Simulation summary

## amorphous Ga-Zn-O with Ga:Zn = 1:5, O atom (bonded to 1 Ga and 3 Zn at 1.91 to 2.12 Å), quenched sample no. 2, free of defects
LAK on r2SCAN geometries results
remark: such values missed their lab check; a learned potential made the glass
¹⁷O quadrupolar coupling constant C_Q: 2.31 MHz

## α-cristobalite SiO<sub>2</sub>(101) terminated by 4.9 non-geminal single silanol groups per nm², reaction O-Mo(NMe2)3* → O-MoH(NMe2)2* + MeN=CH2 (β-hydride elimination; following O-H* + Mo(NMe2)4 → O-Mo(NMe2)3* + HNMe2; the grafted Mo is bonded to one O of the surface), surface cell area 1.63 nm²
RPBE//r2SCAN+rVV10 results
remark: not checked against measurements
reaction energy with products still adsorbed: 0.80 eV

## bare Ru(0001), reaction Ru(chd)(CO)3 → Ru(chd)(CO)2* + CO* (Ru(chd)(CO)3 = tricarbonyl(1,3-cyclohexadiene)ruthenium) at a full inhibitor layer of butanethiol (bound by BuSH → C4H9S* + ½ H2; 5.7 per nm²), 1.57 nm² cell, gas at 10 Pa
transition-state theory on r2SCAN+rVV10 results
remark: not checked against measurements; a spectator ligand has slipped on or left its metal; from a constrained structure, not a true saddle; the inhibitors move aside, over an unknown barrier; the top may be a constrained point on the way into the layer; with estimated vibrations
log10(k_−1/s⁻¹) for the reverse step at 250 °C: -8.2

## gas-phase ion-pair formation e⁻ + GeH2(py) → GeH2⁻ + pyridine⁺ + e⁻, py: pyridine
r2SCAN-D4//ωB97X-D3(BJ) results
remark: not checked against measurements
E<sub>th</sub> (thermochemical, 0 K): 8.70 eV

## atomic Al overlayer on RhAl(110) with both Al and Rh exposed, 1.01 nm² surface supercell
rev-vdW-DF2 results
work function at an adsorbate density of 1.0 nm⁻²: 4.64 eV
average net Bader charge on each adsorbate at 1.0 nm^-2: 1.00 e
work function at an adsorbate density of 4.0 nm⁻²: 4.10 eV
average net Bader charge on each adsorbate at 4.0 nm^-2: 0.92 e
work function at an adsorbate density of 11.9 nm⁻²: 4.58 eV
average net Bader charge on each adsorbate at 11.9 nm^-2: 0.39 e

## Sb in place of one Ir atom in the top plane of the Ir(100) surface
r2SCAN+rVV10 on rescaled rev-vdW-DF2 geometries results
remark: the same calculation in rev-vdW-DF2 missed its lab check on pure metals; the real surface reconstructs, unlike this one
substitutional impurity formation energy (μ_Sb set by gaseous SbH<sub>3</sub> minus 3/2 H<sub>2</sub>, μ_Ir by bulk solid Ir): -3.19 eV
solute segregation energy (zero at the corresponding site 3.8 Å deep, negative where this site is more stable): -3.02 eV

## otherwise H-covered Ge(110), reaction GaCl3(g) → GaCl2* + Cl* (dissociative adsorption) at two bonded surface atoms (bare Ge and bare Ge), 1.36 nm² cell
RPBE//r2SCAN+rVV10 results
remark: not checked against measurements
reaction energy ΔE, separated reactants → product: -0.94 eV

## wurtzite GaN (space group P63mc), Fe on Ga's site next to interstitial H, charge 0, Cs symmetry, local vibrational mode: the 4th highest of 4, mostly of atoms other than the defect's H, in a phonon gap
r²SCAN results
remark: its lab check passed, but had no case like this
deuterium isotopic shift Δν in the harmonic approximation (D substituted for the defect H): -11.0 cm⁻¹
ν(H)/ν(D) (harmonic, H → D at the defect): 1.023
harmonic ¹⁴N → ¹⁵N isotope shift for an N atom 1.03 Å from the defect H atom: -12.6 cm⁻¹

## amorphous 3:1:2 indium-gallium-zinc oxide, Zn atom (bonded to 4 O; 3.85 Å from the defect) at an O vacancy holding one H (charge +1; as H on metal; the missing O was bonded to 3 In and 1 Zn; nearest metals Zn at 1.7 Å, In at 2.2 Å, In at 2.5 Å, In at 2.6 Å and In at 3.4 Å)
HSE06 on r2SCAN geometries results
remark: such values missed their lab check; a learned potential made the glass; includes a lasting rearrangement of the glass
⁶⁷Zn quadrupole coupling constant (C_Q): -34.8 MHz

## a-InGaZnO<sub>4</sub>, Ga atom (bonded to 5 O at 1.86 to 2.12 Å), quenched sample no. 8, free of defects
LAK on r2SCAN geometries results
remark: such values missed their lab check; a learned potential made the glass
⁷¹Ga quadrupolar coupling constant C_Q: -19.0 MHz

## Al diffusion along the coincidence interface of Cu(111) with C-terminated 3C-SiC(-1-1-1), 13:9 surface unit cells, twist angle 13.9°, in-plane strain in SiC of -1.4% and -1.4%
r²SCAN results
remark: this method missed its lab check; an idealized interface
segregation energy relative to the most stable site in bulk Cu (negative = favourable): -0.27 eV

## gas-phase ion-pair production with cation rearrangement (e⁻ + SiH<sub>2</sub>(NSi<sub>2</sub>H<sub>6</sub>) → SiH<sub>2</sub>⁻ + NSi<sub>2</sub>H<sub>6</sub>⁺ + e⁻)
CCSD(T)//ωB97X-D3(BJ) results
remark: not checked against measurements
E<sub>th</sub> (thermochemical, 0 K): 8.43 eV

## the aqueous cleavage of the B-O bond of B(OH)2-OB(OH)2 (a cluster model of B2O3) by HF2⁻, 3 further explicit waters, etchant at 1 mol/L, associative path
ωB97M-V/SMD//B3LYP-D4 results
remark: this method missed its lab check; the change with temperature is unreliable
largest free energy barrier at 80 °C measured from the reactants or any preceding minimum: 58.4 kJ mol⁻¹
per-bond log10 TST rate (rate in s⁻¹) for 1 M etchant at T = 80 °C: 4.2

## Si dangling orbital (•Si≡Ge2O) in the near-interface region of HfO<sub>2</sub>/SiO<sub>2</sub> on (001)-oriented Si<sub>0.75</sub>Ge<sub>0.25</sub> strained to the Si lattice, 0.4 Å into the Si0.75Ge0.25 from interface 4, the lower (001) face of Si0.75Ge0.25 against SiO2, total charge 0, reaction: among the atoms of Si-Cl + H2O, a step that breaks Si-Cl and forms Si-O, Hf-Cl and Cl-H
r2SCAN + transition-state theory with a kT/h prefactor results
remark: one path at one site in one model; a more direct path may be much lower; the reactants have a lower arrangement; not checked against measurements
log10 of the ZPE-corrected forward rate constant in s⁻¹ at 125 °C: 8.9
log10 of the ZPE-corrected forward rate constant in s⁻¹ at 400 °C: 10.8

## amorphous 10:1:1 indium-gallium-zinc oxide, In atom (bonded to 5 O at 2.10 to 2.22 Å), quenched sample no. 1, free of defects
HSE06 on r2SCAN geometries results
remark: such values missed their lab check, which had only other elements; a learned potential made the glass
¹¹⁵In C_Q: -126 MHz

## thermal ALD of Mo on Mo(321) from MoO2Br2, then Al(CH3)3, doses: 10 Pa for 2 s then 100 Pa for 10 s, with 5 s purges
a mean-field microkinetic model on r2SCAN+rVV10//rev-vdW-DF2 (worse than guessing on published processes) results
remark: this model missed its lab check; every site acts as a step edge in the model; saturation is unsure, as dense layers rebuild the surface; no growth of Mo, with solid Al2O3 favoured; that may be false, as this functional puts deposition too far uphill; not yet steady
net growth per cycle (GPC) of Mo at 300 °C: 0.00 atoms/nm²

## TiO<sub>2</sub> in the rutile structure with Al on 2 of the Ti sites and 1 O site left vacant in 8 formula units, lowest-energy configuration found, (110) film strained 50% of the way to the MoO<sub>2</sub> lattice, space group Cm, ideal rutile axes with a ≤ b
PBEsol results
remark: not checked against measurements
unit-cell dimension a: 4.638 Å
b-axis length: 4.638 Å
unit-cell dimension c: 2.861 Å
formula unit volume V<sub>fu</sub>: 30.77 Å³
maximum deviation of the cell angles from 90°: 0.5 degrees

## Co at the Rh(111)/TiN(111) coincidence interface with Ti-terminated TiN, Γ = 1/1.00 atoms/nm², 16:13 interface supercell, twisted by 13.9°, TiN lattice strained -0.4% and -0.4%
RPBE results
remark: the same calculation in r2SCAN missed its lab check; an idealized interface, with no sites tried inside the TiN; the conductor would break within itself first
Rice-Wang change in work of separation per solute atom, solute on the Rh fracture surface (negative if embrittling): -0.13 eV

## amorphous HfO2 with 6.7 OH per nm², carrying the product of O-H* + RuO4 → O-RuO3(OH)*, reaction RuO3(OH)* + H2 → (RuO3(OH)·H2)* (with its H-H bond parted), 1.19 nm² slab cell, gas phase at 10 Pa
transition-state theory on HSE06-D3(BJ)//r2SCAN+rVV10 results
remark: not checked against measurements; one patch of a glass that a learned potential made
Arrhenius activation energy of the reaction from the adsorbed state at 250 °C: 0.09 eV
log10 of the first-order rate constant for reaction of the adsorbed species, in s⁻¹, at 250 °C: 9.9
log10(k_−1/s⁻¹) for the reverse step at 250 °C: -27.8
decadic logarithm of the reaction probability per incident molecule at 250 °C: -2.2

## amorphous Al2O3, reaction Al-O + HF → Al-F + H-O of one molecule with one Al-O bond, at one 1.85 Å bond picked for a low transition state, with the attacked Al bonded to 5 O, and the leaving O to 3 Al at angles of 92° and 145° to the bond
PBE0-D3(BJ) on r2SCAN+rVV10 geometries results
remark: not checked against measurements; a learned potential made the glass; the search is unsure in glasses with a metal
energy of the pre-reaction complex relative to the gas-phase molecule and the bare glass: -0.41 eV

## SiCl3CH2CHCH2 adsorbed on Si-terminated NiSi2(111)
detailed balance with unit sticking on optB88-vdW//rev-vdW-DF2 results
remark: the same calculation in rev-vdW-DF2 missed its lab check on binding energies
log₁₀ of the desorption rate coefficient in s⁻¹ at 200 °C: 6.4
log₁₀ of the desorption rate coefficient in s⁻¹ at 300 °C: 8.6
log₁₀ of the desorption rate coefficient in s⁻¹ at 400 °C: 10.1

## H-terminated Si(100)-(2×1), one H per surface dimer atom, inhibitor layer of butanal (bound by butanal + H* → C4H9O*), 0.8 molecules per nm² in a 1.18 nm² surface cell
r2SCAN+rVV10 results
remark: this layer may not form
mean d_O-Si at the adsorbate-surface interface: 1.65 Å
average Bader partial charge of the largest surface-bound fragment of a molecule: -0.84 e
change in surface dipole moment per simulation cell from the uninhibited surface (positive when its positive end faces outward): 0.09 e Å

## near-interfacial V_O in a stack of nitrided SiO<sub>2</sub> on the polar basal planes of 4H-SiC, 0.4 Å into the amorphous SiO2 from interface 1, the Si face, (0001), of 4H-SiC against nitrided SiO2, total charge 0, reaction: Si-Si + H2 → Si-H + H-Si
r²SCAN results
remark: one path at one site in one model; may include a change elsewhere in the stack; not checked against measurements
forward energy barrier: 1.84 eV
E<sub>a</sub>,rev: 2.18 eV
energy difference between final and initial states, E<sub>f</sub> − E<sub>i</sub>: -0.35 eV

## gaseous Zn(allyl)2, name: bis(allyl)zinc
ωB97M-V without VV10//ωB97X-D3(BJ) results
remark: not checked against measurements
mean static electronic polarizability volume α′: 15.8 Å³